Calculated properties

At the optB88-vdW//rev-vdW-DF2 level, the reaction Mo((CH3)3CN)2Cl2(g) + 9 H2O2(g) → Mo(s) + 2 CH3CN(g) + 4 CO(g) + 2 HCl(g) + 14 H2O(g) (remark: this method missed its lab check, putting depositions too far uphill) shows an electronic energy of reaction of -18.41 eV, a Gibbs free energy of reaction at 200 °C and 1 bar partial pressure of each gas of -27.77 eV, a Gibbs free energy of reaction at 300 °C and 1 bar partial pressure of each gas of -29.54 eV and a Gibbs free energy of reaction at 400 °C and 1 bar partial pressure of each gas of -31.28 eV.
According to rev-vdW-DF2, the reaction Ru(EtCp)2(g) + 4 chd(g) → Ru(s) + 19/3 C6H6(g) + 6 H2(g) (chd: 1,3-cyclohexadiene) (remark: this method missed its lab check, putting depositions too far uphill) has an electronic energy of reaction of -0.03 eV, a Gibbs free energy of reaction at 200 °C and 1 bar partial pressure of each gas of -5.51 eV, a Gibbs free energy of reaction at 300 °C and 1 bar partial pressure of each gas of -6.39 eV and a Gibbs free energy of reaction at 400 °C and 1 bar partial pressure of each gas of -7.29 eV.